First-principles data

RuPtZnAl [F-43m] | DFT-HSE06 | energy of formation -0.79 eV/atom
TaSi [#63] | MS-B86bl | energy of formation -0.35 eV/atom
ordered Ga2.5Al0.5N2As [#156] | MACE-MPA-0 (machine-learned potential) | energy of formation -0.02 eV/atom
ordered PbSe0.5Te0.5 [#187] | DFT-r2SCAN | energy of formation -0.47 eV/atom
AlFe6Ge [#123] | DFT-PBEsol | energy of formation -0.16 eV/atom
Ni3IrY2 [#166] | optB88-vdW (remark: doubtful: it includes the strain energy of another functional's geometry) | energy of formation -0.64 eV/atom
ordered Ba0.5Sr0.5Rh2GeAs [#38] | DFT-PBEsol | energy of formation -0.80 eV/atom
Ca2RhSi [Amm2] | OFR2 | energy of formation -0.58 eV/atom
SnCu2Zr [#194] | r²SCAN+SOC | energy of formation -0.31 eV/atom
ZrSiC2 [P3m1] | AM05 | energy of formation 0.02 eV/atom
L13 CuPt3 | DFT-PBEsol | energy of formation -0.11 eV/atom
AgYAs [#187] | TM | energy of formation -0.74 eV/atom
MgAg2SiS4 [I-42m] | PET-OMAD-S (machine-learned potential) | energy of formation -0.66 eV/atom
Sn2TaS2Se4 [#156] | rVV10 | energy of formation -0.48 eV/atom
ordered WReS3.5Se0.5 [#156] | DFT-r2SCAN (remark: doubtful: it includes the strain energy of another functional's geometry) | energy of formation -0.58 eV/atom
GaCuNiPd [#119] | TPSS | energy of formation -0.38 eV/atom
ordered In0.25Ga0.5Al0.25Sb [#8] | DFT (LDA) (remark: doubtful: it includes the strain energy of another functional's geometry) | energy of formation -0.10 eV/atom
Ni5V [#189] | BEEF-vdW | energy of formation -0.13 eV/atom
Cu3Hf [#221] | DFT-PBEsol | energy of formation 0.12 eV/atom
Rh3Y2Si [#166] | r²SCAN+SOC | energy of formation -1.01 eV/atom
Al4PtCo5La2 [#65] | DFT-PBEsol | energy of formation -0.46 eV/atom
GaInTe3 [#36] | r²SCAN+D3(BJ) | energy of formation -0.38 eV/atom
AgAuZrHf [#99] | GAM | energy of formation -0.16 eV/atom
CoAuS2 [#166] | RPA@r²SCAN (remark: doubtful: it includes the strain energy of another functional's geometry) | energy of formation -0.41 eV/atom